Simulation summary

Formula & Space group & Theory & CIE L* & Redness (a*) & b* (CIELAB color) & Colour coordinate C* (CIELAB) \\
\hline
BaGa2Sn6 & P4/mmm & DFT-r2SCAN & 90 & -1 & 1 & 1 \\
RhPd3Sn2 & Pmc21 & DFT-r2SCAN & 79 & 3 & 5 & 6 \\
SrMg$_{5}$Ni$_{2}$ & Immm, #71 & DFT-r2SCAN & 85 & -1 & -4 & 4 \\
YScPd4Sn2 & R-3m & DFT-r2SCAN & 72 & 4 & 14 & 14 \\
Sc$_{2}$PtAl$_{3}$ & P6$_{3}$/mmc, #194 & DFT-r2SCAN & 77 & 0.00 & 4 & 4 \\
AgTeF$_{6}$ & P$\bar{3}$1c, #163 & DFT-r2SCAN & 48 & 33 & 69 & 76 \\
Sc$_{2}$ZrIr$_{2}$ & P$\bar{3}$m1, #164 & DFT-r2SCAN & 78 & -2 & 3 & 4 \\
Zr$_{3}$Zn$_{2}$Al & Cmmm, #65 & DFT-r2SCAN & 80 & 1 & 1 & 1 \\